Simulation summary

formula; system; functional; remark; thermochemical threshold at 0 K [eV]
gas-phase dissociative ionization e⁻ + Ir(acac)(CO) → Ir(acac)⁺ + CO + 2 e⁻; acac: acetylacetonato; PBE0-D3(BJ)//ωB97X-D3(BJ); not checked against measurements; 10.04
electron-impact ion-pair formation from gas-phase WCl₂Br giving WCl₂⁺ and Br⁻; -; ωB97M-V//ωB97X-D3(BJ); not checked against measurements; 8.55
the gas-phase dissociative ionization e⁻ + c-C4HF7 → C4HF6⁺ (SMILES F[C]1C(F)C(F)(F)C1(F)F) + F + 2 e⁻; parent molecule: heptafluorocyclobutane; PBE0-D3(BJ)//ωB97X-D3(BJ); -; 14.26
the gas-phase dissociative ionization e⁻ + GeCl → Ge⁺ + Cl + 2 e⁻; -; CCSD(T)//ωB97X-D3(BJ); not checked against measurements; 11.77
the gas-phase ion-pair formation e⁻ + GeCl3(OPh) → GeCl3⁻ + OPh⁺ + e⁻; -; B2GP-PLYP-D3(BJ)//ωB97X-D3(BJ); not checked against measurements; 7.70
electron-impact cracking of NbFCl₂ gas to NbFCl⁺ + Cl + 2e⁻; -; B2GP-PLYP-D3(BJ)//ωB97X-D3(BJ); not checked against measurements; 12.49
the gas-phase ion-pair formation e⁻ + YO(OH) → YO⁺ + OH⁻ + e⁻; -; ωB97M-V//ωB97X-D3(BJ); not checked against measurements; 8.95
electron-impact dissociative attachment of AlFBr gas forming AlF and Br⁻; -; ωB97M-V//ωB97X-D3(BJ); not checked against measurements; -1.25